Computed values

Crystal; Space group; Theory; Result
AuCa2Ge2; #12; DFT-r2SCAN; "density 6.187 g/cm^3; mean nearest-neighbour (NN) spacing 2.772 Å; a-axis length 10.73 Å; length of lattice vector b 4.462 Å; c lattice constant 10.78 Å; lattice parameter β (conventional cell) 118.5 °"
MgLaNi2Al2; P-3m1; DFT-r2SCAN; "density 5.022 g/cm^3; mean nearest-neighbour (NN) spacing 2.609 Å; a-axis length 4.229 Å; c lattice constant 7.142 Å; mean bond length between the Al site and its 4 nearest neighbours 2.462 Å"